Q: What does r2SCAN+rVV10 shifted to the HSE06 gap give for BaHgGeS₄ (Ama2)?
A: The RI (long-wavelength limit) is 2.31, the ion-clamped dielectric constant is 5.33, the n at 589 nm is 2.43, the long-wavelength birefringence is 0.186, the birefringence at a wavelength of 589 nm is 0.212 and the Abbe number (νd) is 14.

Task: estimate the r2SCAN+U shifted to the HSE06 gap result for Cs2LiMoF6 (Fm-3m).
Answer: RI (long-wavelength limit) 1.63, ion-clamped dielectric constant 2.67, n at 589 nm 1.65, Abbe number (νd) 59, photon energy at which the direct absorption coefficient reaches 1 μm⁻¹ 4.64 eV and calculated absorption onset relative to the band gap 0.13 eV

Task: estimate the r2SCAN+U+rVV10 shifted to the HSE06 gap result for Li4MoBr6F (F-43m).
Answer: RI (long-wavelength limit) 1.81, ion-clamped dielectric constant 3.28, n at 589 nm 1.86, Abbe number (νd) 20, photon energy at which the direct absorption coefficient reaches 1 μm⁻¹ 3.72 eV and calculated absorption onset relative to the band gap 0.53 eV

Task: estimate the r2SCAN+rVV10 shifted to the HSE06 gap result for Sn(SO4)2 (C2/m).
Answer: RI (long-wavelength limit) 1.68, ion-clamped dielectric constant 2.81, n at 589 nm 1.69, long-wavelength birefringence 0.148, birefringence at a wavelength of 589 nm 0.157 and Abbe number (νd) 55

Q: What does r2SCAN shifted to the HSE06 gap give for V₂FeRuAs₂ (Pm)?
A: The RI (long-wavelength limit) is 4.51, the ion-clamped dielectric constant is 20.4, the n at 589 nm is 6.88, the long-wavelength birefringence is 0.044, the birefringence at a wavelength of 589 nm is 0.234 and the photon energy at which the direct absorption coefficient reaches 1 μm⁻¹ is 1.88 eV.

Task: estimate the r2SCAN shifted to the HSE06 gap result for Na₂LiSc₃Se₆ (C2/m).
Answer: RI (long-wavelength limit) 2.52, ion-clamped dielectric constant 6.33, n at 589 nm 2.75, long-wavelength birefringence 0.199, birefringence at a wavelength of 589 nm 0.312 and photon energy at which the direct absorption coefficient reaches 1 μm⁻¹ 2.90 eV

Q: What does r2SCAN shifted to the HSE06 gap give for Li₄ZnSeO₆ (C2)?
A: The RI (long-wavelength limit) is 1.81, the ion-clamped dielectric constant is 3.28, the n at 589 nm is 1.84, the long-wavelength birefringence is 0.023, the birefringence at a wavelength of 589 nm is 0.024 and the Abbe number (νd) is 49.

Task: estimate the r2SCAN+rVV10 shifted to the HSE06 gap result for CsRb2CuO2 (I4/mmm).
Answer: RI (long-wavelength limit) 1.83, ion-clamped dielectric constant 3.33, n at 589 nm 1.89, long-wavelength birefringence 0.020, birefringence at a wavelength of 589 nm 0.022 and Abbe number (νd) 17

Task: estimate the r2SCAN shifted to the HSE06 gap+SOC result for Cs₂TlSbBr₆ (P2₁/c).
Answer: RI (long-wavelength limit) 2.19, ion-clamped dielectric constant 4.79, n at 589 nm 2.43, long-wavelength birefringence 0.087, birefringence at a wavelength of 589 nm 0.337 and photon energy at which the direct absorption coefficient reaches 1 μm⁻¹ 1.79 eV

Task: estimate the r2SCAN+rVV10 shifted to the HSE06 gap result for C₁₆H₁₃NO (P1̄).
Answer: RI (long-wavelength limit) 1.95, ion-clamped dielectric constant 3.81, n at 589 nm 2.13, long-wavelength birefringence 0.681, birefringence at a wavelength of 589 nm 0.995 and photon energy at which the direct absorption coefficient reaches 1 μm⁻¹ 2.64 eV

Q: What does r2SCAN+rVV10 shifted to the HSE06 gap give for Sb₂P₄O₁₃ (C2/c)?
A: The RI (long-wavelength limit) is 1.75, the ion-clamped dielectric constant is 3.06, the n at 589 nm is 1.77, the long-wavelength birefringence is 0.077, the birefringence at a wavelength of 589 nm is 0.084 and the Abbe number (νd) is 42.

Q: What does r2SCAN+rVV10 shifted to the HSE06 gap give for AgSbSe₂ (C2/c)?
A: The RI (long-wavelength limit) is 3.57, the ion-clamped dielectric constant is 12.7, the n at 589 nm is 4.86, the long-wavelength birefringence is 0.350, the birefringence at a wavelength of 589 nm is 1.180 and the photon energy at which the direct absorption coefficient reaches 1 μm⁻¹ is 1.59 eV.

Task: estimate the r2SCAN+U shifted to the HSE06 gap result for RbZrVF₇ (Cmcm).
Answer: RI (long-wavelength limit) 1.54, ion-clamped dielectric constant 2.37, n at 589 nm 1.56, long-wavelength birefringence 0.031, birefringence at a wavelength of 589 nm 0.047 and Abbe number (νd) 25

Q: What does r2SCAN+U shifted to the HSE06 gap give for Li₃Cr₃GeO₈ (R3̄m)?
A: The RI (long-wavelength limit) is 1.95, the ion-clamped dielectric constant is 3.81, the n at 589 nm is 1.99, the long-wavelength birefringence is 0.164, the birefringence at a wavelength of 589 nm is 0.178 and the Abbe number (νd) is 39.

Task: estimate the r2SCAN+rVV10 shifted to the HSE06 gap result for GaSbCl₆ (P2₁/c).
Answer: RI (long-wavelength limit) 1.86, ion-clamped dielectric constant 3.47, n at 589 nm 1.91, long-wavelength birefringence 0.106, birefringence at a wavelength of 589 nm 0.126 and Abbe number (νd) 26

Task: estimate the r2SCAN+rVV10 shifted to the HSE06 gap result for TlNBr (P2₁/c).
Answer: RI (long-wavelength limit) 1.94, ion-clamped dielectric constant 3.77, n at 589 nm 2.02, long-wavelength birefringence 0.152, birefringence at a wavelength of 589 nm 0.182 and Abbe number (νd) 16

Q: What does r2SCAN shifted to the HSE06 gap give for La3Sb5O12 (I-43m)?
A: The RI (long-wavelength limit) is 2.08, the ion-clamped dielectric constant is 4.34, the n at 589 nm is 2.15, the Abbe number (νd) is 21, the photon energy at which the direct absorption coefficient reaches 1 μm⁻¹ is 4.31 eV and the calculated absorption onset relative to the band gap is 0.00 eV.

Q: What does r2SCAN+rVV10 shifted to the HSE06 gap give for Ag₅AsSe₄Cl₂ (Amm2)?
A: The RI (long-wavelength limit) is 2.73, the ion-clamped dielectric constant is 7.47, the n at 589 nm is 3.54, the long-wavelength birefringence is 0.059, the birefringence at a wavelength of 589 nm is 0.534 and the photon energy at which the direct absorption coefficient reaches 1 μm⁻¹ is 1.72 eV.

Task: estimate the r2SCAN+rVV10 shifted to the HSE06 gap result for Fr₄HBr₃ (Cmmm).
Answer: RI (long-wavelength limit) 1.68, ion-clamped dielectric constant 2.81, n at 589 nm 1.71, long-wavelength birefringence 0.002, birefringence at a wavelength of 589 nm 0.003 and Abbe number (νd) 26

Q: What does r2SCAN shifted to the HSE06 gap give for Cu₃NbSe₂S₂ (Cmm2)?
A: The RI (long-wavelength limit) is 2.63, the ion-clamped dielectric constant is 6.90, the n at 589 nm is 2.87, the long-wavelength birefringence is 0.058, the birefringence at a wavelength of 589 nm is 0.079 and the photon energy at which the direct absorption coefficient reaches 1 μm⁻¹ is 2.94 eV.

Q: What does r2SCAN shifted to the HSE06 gap give for Eu₂BN₂I (P2₁/m)?
A: The RI (long-wavelength limit) is 2.20, the ion-clamped dielectric constant is 4.85, the n at 589 nm is 2.51, the long-wavelength birefringence is 0.056, the birefringence at a wavelength of 589 nm is 0.081 and the photon energy at which the direct absorption coefficient reaches 1 μm⁻¹ is 2.35 eV.

Task: estimate the r2SCAN shifted to the HSE06 gap result for β-VO(PO₄).
Answer: RI (long-wavelength limit) 2.03, ion-clamped dielectric constant 4.13, n at 589 nm 2.13, long-wavelength birefringence 0.030, birefringence at a wavelength of 589 nm 0.013 and Abbe number (νd) 14

Q: What does r2SCAN+U shifted to the HSE06 gap give for MgMn₈Si₁₀O₃₀ (P1)?
A: The RI (long-wavelength limit) is 1.74, the ion-clamped dielectric constant is 3.02, the n at 589 nm is 1.80, the long-wavelength birefringence is 0.048, the birefringence at a wavelength of 589 nm is 0.088 and the photon energy at which the direct absorption coefficient reaches 1 μm⁻¹ is 2.33 eV.

Q: What does r2SCAN shifted to the HSE06 gap give for hedyphane (Ca₂Pb₃(AsO₄)₃Cl)?
A: The RI (long-wavelength limit) is 1.96, the ion-clamped dielectric constant is 3.85, the n at 589 nm is 2.01, the long-wavelength birefringence is 0.014, the birefringence at a wavelength of 589 nm is 0.016 and the Abbe number (νd) is 30.
Experiment gives Ca2Pb3(AsO4)3Cl (P63/m) a refractive index of 2.01 (hedyphane, single crystal, at 589 nm, along c, natural Sr-bearing sample) and a size of the birefringence of 0.01 (hedyphane, single crystal, at 589 nm).